We ran r2SCAN+rVV10, averaged at 300 K on Cs3Mn2GeCl9 in R3m, No. 160 and found that its mean hole mass is 9.20 mₑ. We ran r2SCAN, averaged at 300 K on Ga3AsS3 in Amm2, No. 38 and found that its mean hole mass is 1.23 mₑ. We ran r2SCAN, averaged at 300 K on MgTeO4 in Cmmm, No. 65 and found that its mean hole mass is 1.68 mₑ. When PbSnS2 in P21, No. 4 is calculated with r2SCAN+rVV10, averaged at 300 K, the mean hole mass is 0.39 mₑ. When InGeS in R-3m, No. 166 is calculated with r2SCAN+rVV10, averaged at 300 K, the mean hole mass is 0.28 mₑ. We ran r2SCAN+D4, averaged at 300 K on titanium disulphide in R-3m, No. 166 and found that its mean hole mass is 0.25 mₑ. We ran r2SCAN, averaged at 300 K on BaIn2W2O8 in R-3m and found that its mean hole mass is 0.70 mₑ. We ran r2SCAN+rVV10, averaged at 300 K on mercury(I) tungstate in P2/c, No. 13 and found that its mean hole mass is 0.95 mₑ. We ran r2SCAN+rVV10, averaged at 300 K on Y2CI2 in P-3m1 and found that its mean hole mass is 0.82 mₑ. When calcium yttrium aluminate in Cmcm, No. 63 is calculated with r2SCAN, averaged at 300 K, the mean hole mass is 1.22 mₑ. When dicesium telluride in Pnma, No. 62 is calculated with a calculation of effective masses (r2SCAN on HSE06+D3's structure, without spin-orbit coupling), the mean hole mass is 1.42 mₑ, the density-of-states mass of the electrons is 0.35 mₑ, the electron mass in the lightest direction is 0.31 mₑ, the electron mass in the heaviest direction is 0.51 mₑ, the electrons' distance to the next band at their edge is 0.19 eV and the density-of-states mass of the holes is 1.79 mₑ. When Cs2SbI5 in P4/mmm, No. 123 is calculated with r2SCAN, averaged at 300 K, the mean hole mass is 0.211 mₑ. When rubidium metazirconate in Cmcm, No. 63 is calculated with r2SCAN+rVV10, averaged at 300 K, the mean hole mass is 2.21 mₑ. When SnP2S6 in R3 is calculated with a calculation of effective masses (r2SCAN on HSE06's structure, without spin-orbit coupling), the mean hole mass is 1.47 mₑ, the density-of-states mass of the electrons is 0.66 mₑ, the electron mass in the lightest direction is 0.57 mₑ, the electron mass in the heaviest direction is 1.15 mₑ, the electrons' distance to the next band at their edge is 2.37 eV and the density-of-states mass of the holes is 5.18 mₑ. When LiLuNiSn in F-43m, No. 216 is calculated with r2SCAN+rVV10, averaged at 300 K, the mean hole mass is 0.30 mₑ. We ran r2SCAN, averaged at 300 K on Sr2MgTeO6 in I4/m and found that its mean hole mass is 1.90 mₑ.